Computed values

optB88-vdW predicts that rhombohedral Sr2IrGe (strontium iridium germanide) (No. 160) has a calculated band gap of 0.0 eV.
TM predicts that rhombohedral NiCu2Mn2O6 (nickel copper manganese oxide) (No. 146) has a calculated band gap of 0.6 eV.
HSE06 hybrid DFT predicts that monoclinic Pb4Se5S (No. 12) has a calculated band gap of 0.0 eV.
r2SCAN meta-GGA predicts that orthorhombic Zr2MnIr2NiAl2 (No. 42) has a calculated band gap of 0.0 eV.
PBEsol+SOC gives infinite-layer LaNiO2 a calculated band gap of 0.0 eV.
HSE06 hybrid DFT predicts that cubic TiPtGe (titanium platinum germanide) (No. 215) has a calculated band gap of 0.0 eV.
DFT-LDA gives hexagonal ruthenium(III) iodide (No. 193) a calculated band gap of 0.0 eV.
rSCAN gives tetragonal PbHgSeTe (No. 99) (on the lattice of PbSnSeTe) a calculated band gap of 0.0 eV.
HSE06 hybrid DFT gives cubic AgCdF3 (silver cadmium fluoride) (No. 221) a calculated band gap of 2.8 eV.
HSE06@PBE predicts that monoclinic Cd2HgZnS4 (cadmium mercury zinc sulfide) (No. 6) has a calculated band gap of 1.7 eV.
HSE06 hybrid DFT predicts that tetragonal Tl4Se5Te (No. 87) (at 1 GPa) has a calculated band gap of 0.0 eV.
HSE06 hybrid DFT gives monoclinic intermetallic Ag5Au2 (No. 12) (+2% biaxial strain in the (100) plane) a calculated band gap of 0.0 eV.
r2SCAN+D3(BJ)-ATM predicts that orthorhombic carbon dioxide (No. 60) (at 1.5 GPa) has a calculated band gap of 7.4 eV.
WC predicts that Zr4Cu4Si3Ge (Pm) has a calculated band gap of 0.0 eV.
DD-RSH-CAM+SOC gives monoclinic YCuSnS3 (yttrium copper tin sulfide) (No. 11) (+1.5% biaxial strain in the (001) plane) a calculated band gap of 2.3 eV.
r2SCAN meta-GGA predicts that tetragonal intermetallic La2HfRh4Pb3 (No. 115) has a calculated band gap of 0.0 eV.
optB86b-vdW predicts that triclinic C10H12As2 (No. 2) has a calculated band gap of 2.7 eV.
rev-vdW-DF2 gives orthorhombic intermetallic LaZn2GaAl (No. 44) (-0.5% biaxial strain in the (001) plane) a calculated band gap of 0.0 eV.
WC predicts that monoclinic intermetallic WMo3 (No. 10) (+1.5% uniaxial strain along [001]) has a calculated band gap of 0.0 eV.
HSE06 hybrid DFT predicts that MgPbP2 (I-42d) (+2.4% uniaxial strain along [001]) has a calculated band gap of 1.1 eV.
HSEsol gives monoclinic K3Ag2AuAs2 (potassium silver gold arsenide) (No. 12) (-1.2% biaxial strain in the (001) plane) a calculated band gap of 1.4 eV.
DFT-LDA predicts that hexagonal Ti4SnSiC2 (No. 187) (-0.5% uniaxial strain along [11-20]) has a calculated band gap of 0.0 eV.
HSE06 hybrid DFT predicts that monoclinic AlBiO3 (aluminum bismuth oxide) (No. 12) (+2% biaxial strain in the (001) plane, other dimensions held) has a calculated band gap of 3.7 eV.
DFT (PBEsol) predicts that rock-salt gallium telluride (No. 225) has a calculated band gap of 0.0 eV. In the lab, GaTe (layered, C2/m) shows a band gap of 1.8 eV (0 K).
r2SCAN+SOC gives rhombohedral V6CSb (No. 148) a calculated band gap of 0.0 eV.
HSE06+D3 gives triclinic C4H9NO2Se (No. 2) a calculated band gap of 5.1 eV.
HSE06 hybrid DFT gives orthorhombic PdB (palladium boride) (No. 63) a calculated band gap of 0.0 eV.
AK13 predicts that monoclinic InGa5Te3Se3 (No. 8) has a calculated band gap of 1.8 eV.
r2SCAN+D3(BJ) predicts that monoclinic C16H6S6 (No. 15) (at 0.5 GPa) has a calculated band gap of 1.5 eV.
HSE06 hybrid DFT gives rhombohedral Cs2Rb2HgSb2 (cesium rubidium mercury antimonide) (No. 166) (+1% biaxial strain in the (0001) plane) a calculated band gap of 1.2 eV.
r2SCAN meta-GGA predicts that rhombohedral AuYO2 (gold yttrium oxide) (No. 166) has a calculated band gap of 3.0 eV.
HSE06+D3(BJ) predicts that trigonal Hf4TiS5Se5 (No. 156) (+1% biaxial strain in the (0001) plane) has a calculated band gap of 0.8 eV.